Q: What does r2SCAN+rVV10 give for a single Co adatom on two layers of pseudomorphic Ag on Mo(110) (remark: a lower site may have been missed; the added element's arrangement is assumed)?
A: The adatom–surface-atom exchange energy is -0.456 eV.

Task: estimate the RPBE result for a lone V ad-atom on Ni(100) (remark: functionals disagree on its spin).
Answer: adatom–surface-atom exchange energy -0.539 eV

Q: What does r2SCAN+rVV10 give for an isolated Mn adatom on strained Cu(110) (in-plane ε$_{xx}$ = ε$_{yy}$ = −3%)?
A: The adatom–surface-atom exchange energy is 0.007 eV.

Q: What does r2SCAN+rVV10 give for a lone Co ad-atom on Pt(100)?
A: The adatom–surface-atom exchange energy is 0.384 eV.

Q: What does r2SCAN+rVV10 give for a single Mo adatom on Al(111) with In in a quarter of its top layer (remark: the adatom is metastable, as it's lower once it enters or rearranges the surface; functionals disagree on its spin; the added element's arrangement is assumed)?
A: The adatom–surface-atom exchange energy is -2.783 eV.

Task: estimate the DFT (PBEsol) result for a lone Nb ad-atom on Pd(100) (remark: the adatom is metastable, as it's lower once it enters or rearranges the surface).
Answer: adatom–surface-atom exchange energy -1.191 eV

Task: estimate the r2SCAN+rVV10 result for a lone Sb ad-atom on Ag(100).
Answer: adatom–surface-atom exchange energy 0.456 eV